Q: What does RPBE give for diffusion of the Ge_Au-V_Au complex in Au (path: the lowest for long-range travel) (remark: a rival form or path lies close; the same calculation in PBEsol missed its lab check)?
A: The pressure derivative of the migration barrier, dE_m/dP is 2.6 Å3, the rate of change of the diffusion barrier with equibiaxial tensile strain in the (111) plane, lowest value over orientations is -37 meV/%, the biaxial strain sensitivity of the activation energy for migration, (111) plane, tension positive, signed maximum over orientations is 20 meV/%, the (∂Em/∂ε)_min over orientations, uniaxial stress along [100], tension positive is -27 meV/% and the largest (most positive) strain coefficient of the migration energy among orientations, under uniaxial tension along [100] is 11 meV/%.

Q: What does DFT-r2SCAN give for K migration by the interstitial mechanism in diamond-cubic Ge in Fd-3m (path: the lowest for long-range travel, charge +1) (remark: this method missed its lab check)?
A: The pressure derivative of the migration barrier, dE_m/dP is 4.5 Å3, the ∂Em/∂ε_biax in the (001) plane, tensile strain positive is -26 meV/%, the (∂Em/∂ε)_min over orientations, uniaxial stress along [110], tension positive is -75 meV/% and the largest (most positive) strain coefficient of the migration energy among orientations, under uniaxial tension along [110] is 49 meV/%.

Task: estimate the DFT-PBEsol result for interstitial vanadium diffusion in diamond (C) (path: the lowest for long-range travel, charge 0) (remark: a rival form or path lies close; the same calculation in r2SCAN missed its lab check).
Answer: pressure derivative of the migration barrier, dE_m/dP 0.4 Å3, ∂Em/∂ε_biax in the (001) plane, tensile strain positive -18 meV/%, (∂Em/∂ε)_min over orientations, uniaxial stress along [110], tension positive -229 meV/% and largest (most positive) strain coefficient of the migration energy among orientations, under uniaxial tension along [110] 211 meV/%

Task: estimate the DFT-HSE06 result for diffusion of the Ga_Zn-V_Zn complex in ZnO (path: the lowest for long-range travel within one plane, charge -1) (remark: a rival form or path lies close; not checked against measurements).
Answer: pressure derivative of the migration barrier, dE_m/dP -6.4 Å3, ∂Em/∂ε_biax in the (001) plane, tensile strain positive 103 meV/%, (∂Em/∂ε)_min over orientations, uniaxial stress along [100], tension positive -14 meV/% and largest (most positive) strain coefficient of the migration energy among orientations, under uniaxial tension along [100] 95 meV/%